{"compound": "non-crystalline Si₃N₄ with 4.3 surface NH₂ and 4.3 surface NH per square nanometer", "system": "reaction [C2H3O2]* + Ru(C6H6)(chd) → [C2H3O2]Ru(C6H6)* + chd (Ru(C6H6)(chd) = (benzene)(1,3-cyclohexadiene)ruthenium) at a full inhibitor layer of acetic acid (bound by AcOH + NH2* → C2H3O2* + NH3; 4.3 per nm²), 1.16 nm² supercell", "method": "rev-vdW-DF2//r2SCAN+rVV10", "remark": "not checked against measurements; its edge-sharing tetrahedra may be unusually reactive; one patch of a glass that a learned potential made; the slab has a lower form", "overall energy change of reaction from isolated reactants to isolated products [eV]": 1.51}
{"compound": "amorphous In-Zn oxide (In:Zn = 1:1)", "system": "O atom (bonded to 2 In and 2 Zn; 3.08 Å from the defect) at an O vacancy (charge 0; the missing O was bonded to 2 In and 1 Zn; nearest metals In at 1.7 Å, Zn at 1.7 Å, In at 1.8 Å, Zn at 3.4 Å and Zn at 3.5 Å)", "method": "DFT (r2SCAN)", "remark": "not checked against measurements; a learned potential made the glass; with the core hole its sign may differ", "initial-state O 1s core-level shift (CLS) from the mean O binding energy in the defect-free film [eV]": -0.13, "initial-state O 1s core-level shift (CLS) from the same atom's binding energy in the pristine structure [eV]": 0.10}
{"compound": "trimolybdenum silicide (Mo₃Si)", "space_group": "Pm3̄n", "system": "substitutional Cu on the Si site (CuSi)", "method": "DFT (PBEsol)", "remark": "not checked against measurements", "relative formation energy of Cu (most stable site = 0) under extreme Mo-rich conditions, at which a native defect forms at no energy cost [eV]": 0.00, "relative formation energy of Cu (most stable site = 0) under extreme Si-rich conditions, at which a native defect forms at no energy cost [eV]": 0.82, "formation energy relative to the most stable Cu site, at the midpoint of the chemical potential range [eV]": 0.00}
{"compound": "gaseous Si(nBu)Cl3", "system": "name: butyltrichlorosilane", "method": "ωB97M-V//ωB97X-D3(BJ)", "remark": "not checked against measurements", "vertical IP [eV]": 10.82, "adiabatic ionization energy [eV]": 9.93, "vertical detachment energy of the anion [eV]": 2.44}
{"compound": "zinc-blende ZnSe", "system": "substitutional As on the Se site (AsSe), atoms exchanged with reservoirs of the pure elements", "method": "r2SCAN with HSE06 band edges", "remark": "not checked against measurements", "energy of defect formation with the Fermi level at the gap centre [eV]": 1.78, "q minimizing the formation energy E_f(q) at EF = Eg/2 above the VBM [e]": -1}
{"compound": "isolated system of one neutral ruthenium atom and one neutral platinum atom", "system": "lowest-energy electronic solution found, vs. two non-interacting atoms", "method": "scalar-relativistic MP2", "remark": "not checked against measurements; lacks spin-orbit coupling, which matters here", "E_int at R = 1.1 Å [eV]": 151.4, "E_int at R = 1.2 Å [eV]": 91.90, "E_int at R = 1.3 Å [eV]": 55.41, "E_int at R = 1.4 Å [eV]": 32.69, "E_int at R = 1.5 Å [eV]": 18.45, "E_int at R = 1.8 Å [eV]": 0.325}
{"compound": "gas-phase dissociative electron attachment e⁻ + Ta(NtBu)F2 → TaF2⁻ + NtBu", "method": "PBE0-D3(BJ)//ωB97X-D3(BJ)", "remark": "not checked against measurements; a ground state's spin is unsure", "0 K thermochemical threshold energy [eV]": 4.61}
{"compound": "clean Si(001)-(2×1)", "system": "reaction PH3(g) → PH2* + H* (dissociative adsorption; PH2 goes to the Si atom and H to the Ga atom) at the two atoms of one dimer (bare Si and bare Ga), 2.36 nm² surface cell", "method": "rev-vdW-DF2//r2SCAN+rVV10", "remark": "not checked against measurements", "reaction energy with the separated reactants as the zero of energy, to the product [eV]": -1.28}
{"compound": "m-HfO₂ (P21/c) with Si on 6.25% of cation sites, layered dopant ordering in contiguous cation planes normal to the polar-phase c axis", "system": "no external stress, supercell composition Hf₃₀Si₂O₆₄", "method": "r2SCAN+rVV10", "angle between the a and c axes of the monoclinic cell (β) [°]": 99.2, "unit-cell volume per cation site [Å³]": 34.04}
{"compound": "Cl-covered Si(001)-2×1, strained by +3.0% in its plane", "system": "reaction SiH4(g) + Cl* → H* + SiH3Cl(g) (exchange with a surface group; the two bonds swap partners) at a surface Si atom, 2.51 nm² surface cell", "method": "RPBE//r2SCAN+rVV10", "remark": "not checked against measurements", "energy barrier measured from the adsorbed state [eV]": 1.95, "relative energy of the transition state (zero = separated reactants) [eV]": 2.03, "barrier for the back reaction of the adsorbed products [eV]": 1.38, "overall reaction barrier, maximum energy rise from any state to a subsequent state, including product desorption [eV]": 2.03}
{"compound": "SiH₃F on Si/Ti-terminated Ti₅Si₃(0001)", "method": "detailed balance with unit sticking on rev-vdW-DF2", "remark": "this method missed its lab check on binding energies; the program warned about an electronic state", "log10(k_des/s⁻¹) at 200 °C": -9.6, "log10(k_des/s⁻¹) at 300 °C": -5.0, "log10(k_des/s⁻¹) at 400 °C": -1.8}
{"compound": "tetragonal (P42/nmc) ZrO2 with Y on 12.5% of the cation sites and Mo on 6.25% of the cation sites", "system": "stress-free, one quasi-random Zr26Y4Mo2O64 cell", "method": "r2SCAN+rVV10", "remark": "not checked against measurements; the tetragonal cell is distorted, and is tetragonal only on average", "mean high-frequency relative permittivity": 5.07}